Calculated properties

- glassy InGaZnO₄, O atom (neighbours Ga at 1.81 Å (which has 4 O), Ga at 1.94 Å (5 O), In at 2.07 Å (5 O)), defect-free, melt-quenched sample 6, broadened by 1 eV, energy scale aligned to the experimental peak of ZnO: r2SCAN with half a core hole (remark: such values missed their lab check; a learned potential made the glass) O K-edge absorption onset at a cross section of 0.25 Mb 532.04 eV, O K-edge absorption centroid position in the 528–548 eV window 539.38 eV, photon energy of the 1st of 4 absorption maxima at the oxygen K edge 534.3 eV, photon energy of O K-edge absorption peak 2 of 4 536.5 eV, O K-edge XANES peak position (peak 3 of 4) 540.5 eV, E_peak (O K-edge XAS, peak 4 of 4) 543.3 eV